DFT results

We ran LDA on PdAl2Si2 [P-3m1] (on the lattice of PdAl2Ge2) and found that its density of electronic states g(E) within roughly 0.2 eV on either side of the Fermi level is 0.347 states/eV per atom.
We ran LDA on HfS₄Sn [#65] ((001) plane strained biaxially by +2%, remaining dimensions unchanged) (remark: doubtful) and found that its density of electronic states g(E) within roughly 0.2 eV on either side of the Fermi level is 0.118 states/eV per atom.
We ran GGA-PBEsol on InN₂Sc [#123] and found that its G_VRH is 121.1 GPa, its Young's modulus (Voigt–Reuss–Hill average) is 301.0 GPa, its elastic constant C11 is 383.8 GPa, its elastic constant C12 is 82.47 GPa and its elastic constant C13 is 127.8 GPa.
When HfGeZr2O8 [P1] is calculated with LDA, the theoretical VBM–CBM gap is 3.84 eV.
We ran GGA-PBE on BaHf₂O₆Sr [#123] (with the lattice vectors of BaSrTi₂O₆) and found that its avg. NN distance rNN is 2.150 Å and its avg. NN distance at the Hf site (6 neighbors) is 1.993 Å.
When In₂PSb [#115] is calculated with PET-OMat-S (machine-learned potential), the elastic constant C44 is 30.30 GPa, the ν_VRH is 0.279, the calculated Vickers hardness (empirical relation) is 3.568 GPa, the isotropic aggregate VP is 3.897 km s⁻¹, the polycrystalline transverse sound velocity is 2.158 km s⁻¹ and the θD from the mean sound velocity is 227.2 K.
We ran SevenNet-l3i5 (machine-learned potential) on aluminium phosphide [#187] and found that its G_VRH is 34.09 GPa, its Young's modulus (Voigt–Reuss–Hill average) is 93.12 GPa, its ΔE relative to the ZB phase is 466.4 meV per atom, its ν_VRH is 0.366, its isotropic aggregate VP is 7.464 km s⁻¹ and its polycrystalline transverse sound velocity is 3.435 km s⁻¹.
We ran GGA-PBEsol on Al₃Mg [#65] (biaxial ε∥ = -1.5%, (001) plane) and found that its density of electronic states g(E) within roughly 0.2 eV on either side of the Fermi level is 0.378 states/eV per atom and its average in-plane stress (tensile positive) is -2.034 GPa.